DFT results

Crystal; Case; Method; Remark; Vbi at D = 0 (top electron barrier minus bottom) [V]
ferroelectric o-phase (Pca21) Hf0.5Zr0.5O2 (001) layer between two grounded W (110) contacts; 8 cation planes thick, ordered alloy, bcc W strained to fit the film, abrupt single-domain model, polarization counted from cubic fluorite, with Sr in place of all the outermost cations and 1 O removed for each outermost cation at its top interface; LDA on r2SCAN+rVV10 geometries; "not checked against measurements; such voltages were far off in lab checks, mostly with the wrong sign"; -0.19
orthorhombic (Pca2_1) Hf0.5Zr0.5O2(001) ferroelectric capacitor with Ti-terminated TiN(111) electrodes at zero bias; 8 cation planes thick, ordered alloy, rock-salt TiN strained to fit the film, abrupt single-domain model, polarization counted from cubic fluorite, with Mo in place of the metal of the electrode's first plane at its top interface; PBEsol on r2SCAN+rVV10 geometries; "not checked against measurements; such voltages were far off in lab checks, mostly with the wrong sign"; 0.86